Calculated properties

Q: What does RPBE//rev-vdW-DF2 give for acac_ad + CH$_3$OH_ad → Hacac_ad + CH$_3$O_ad on the (0001) surface of Ru (Hacac: acetylacetone (enol), acac: acetylacetonate) (remark: not checked against measurements)?
A: The reaction energy (each species adsorbed separately) is 0.02 eV.

Q: What does RPBE//rev-vdW-DF2 give for the reaction Ir(Me-amd)* → Ir* + Me-amd* on Al/Ir-terminated IrAl(110) (Me-amd: N,N'-dimethylacetamidinate) (remark: this method puts whole depositions too far uphill)?
A: The reaction energy (each species adsorbed separately) is 0.58 eV.

Q: What does r2SCAN+rVV10 give for the reaction H2 → H* + H* on bare Co(0001) (0.84 nm² cell) (remark: not checked against measurements)?
A: The reaction energy (from the separated reactants to the adsorbed products) is -1.28 eV.

Task: estimate the r2SCAN+rVV10//rev-vdW-DF2 result for MoNI$_2$* dissociation to MoNI* and I* on the Mo/N termination of β-Mo$_2$N(001) (remark: this method puts whole depositions too far uphill).
Answer: reaction energy (each species adsorbed separately) -0.55 eV